compound & symmetry & theory & result \\
\hline
Ag7Se & Fm-3m, no. 225 & DFT-r2SCAN & shortest Ag–Ag distance 2.93 Å; NN Ag–Se separation 2.93 Å \\
AgCdCl6 & P-1, no. 2 & r2SCAN+rVV10 & shortest Cl–Cl distance 1.99 Å; NN Ag–Cl separation 2.46 Å; NN Cd–Cl separation 2.59 Å \\
Rb4LiNp3S8 & R-3m, no. 166 & r2SCAN+rVV10 & NN Np–S separation 2.73 Å; NN Li–S separation 2.82 Å; NN Rb–S separation 3.27 Å \\
Rb3Li2NpCl9 & P-3m1 & r2SCAN+U & NN Li–Cl separation 2.34 Å; NN Np–Cl separation 2.60 Å; NN Rb–Cl separation 3.37 Å \\
TaRu3 & I4/mmm, no. 139 & DFT-r2SCAN & NN Ta–Ru separation 2.69 Å; shortest Ru–Ru distance 2.71 Å \\
NiPt12In3 & P4/mmm, no. 123 & DFT-r2SCAN & NN Ni–Pt separation 2.71 Å; shortest Pt–Pt distance 2.71 Å; NN Pt–In separation 2.82 Å \\
Ce2OsRhAs2O2 & P-4m2, no. 115 & DFT-r2SCAN & NN Ce–O separation 2.36 Å; NN Os–As separation 2.43 Å; NN Rh–As separation 2.43 Å \\
Cs3FeS3 & Cmce, no. 64 & r2SCAN+rVV10 & NN Fe–S separation 2.25 Å; NN Cs–S separation 3.40 Å \\
NbCr & Pm-3m, no. 221 & DFT-r2SCAN & NN Nb–Cr separation 2.69 Å \\
Ta3Nb6W & P21/m, no. 11 & DFT-r2SCAN & NN Nb–W separation 2.78 Å; shortest Nb–Nb distance 2.81 Å; NN Ta–Nb separation 2.83 Å \\
K2Cr2AsSe6 & C2/m, no. 12 & r2SCAN+rVV10 & NN Cr–Se separation 2.53 Å; NN As–Se separation 2.61 Å; NN K–Se separation 3.24 Å \\
SrTiSi3O9 & P-6c2, no. 188 & DFT-r2SCAN & NN Si–O separation 1.61 Å; NN Ti–O separation 1.95 Å; NN Sr–O separation 2.65 Å \\
C20H20O6 & P-1 & r2SCAN+rVV10 & NN H–O separation 1.02 Å; NN C–H separation 1.08 Å; NN C–O separation 1.23 Å; shortest C–C distance 1.38 Å \\
Rb3Pm2TmSe6 & C2/m & r2SCAN+rVV10 & NN Tm–Se separation 2.85 Å; NN Pm–Se separation 2.95 Å; NN Rb–Se separation 3.39 Å \\
Co6OF11 & Amm2, no. 38 & r2SCAN+U & NN Co–O separation 1.74 Å; NN Co–F separation 1.99 Å \\
Hf2ZrAs2 & P4/mbm, no. 127 & DFT-r2SCAN & NN Hf–As separation 2.74 Å; NN Zr–As separation 2.79 Å \\
CuFeAsO6 & C2/c, no. 15 & r2SCAN+U & NN Fe–O separation 1.81 Å; NN As–O separation 1.82 Å; NN Cu–O separation 1.97 Å \\
Ta4Ni2N & Fd-3m & DFT-r2SCAN & NN Ta–N separation 2.15 Å; NN Ta–Ni separation 2.48 Å \\
BaTaNbS6 & P3, no. 143 & r2SCAN+rVV10 & NN Nb–S separation 2.41 Å; NN Ta–S separation 2.42 Å; NN Ba–S separation 3.14 Å \\
Mg30NiMnO32 & P4/mmm, no. 123 & r2SCAN+U & NN Mg–O separation 2.05 Å; NN Ni–O separation 2.07 Å; NN Mn–O separation 2.15 Å \\
Mg3TiAu4 & Pmmm, no. 47 & DFT-r2SCAN & NN Mg–Au separation 2.81 Å; NN Ti–Au separation 2.81 Å \\
ordered Na0.5Li0.5F & R-3m, no. 166 & DFT-r2SCAN & NN Li–F separation 2.08 Å; NN Na–F separation 2.24 Å \\
La3Pd7Ge4 & C2/m & DFT-r2SCAN & NN Pd–Ge separation 2.53 Å; NN La–Pd separation 3.09 Å; NN La–Ge separation 3.10 Å \\
FeNb3(PO4)6 & R3, no. 146 & r2SCAN+U & NN P–O separation 1.49 Å; NN Nb–O separation 1.94 Å; NN Fe–O separation 1.98 Å \\